compound & space group & case & theory & C33 [GPa] & C44 [GPa] & average in-plane stress (tensile positive) [GPa] & Poisson's ratio (Hill) & polycrystalline longitudinal elastic wave velocity v$_{l}$ [km s⁻¹] & S-wave velocity of the polycrystalline material [km s⁻¹] \\
\hline
ScInN2 & P3m1 & +3.6% biaxial strain in the (0001) plane & PBEsol & 172.6 & 95.97 & -5.013 & 0.344 & 6.387 & 3.114 \\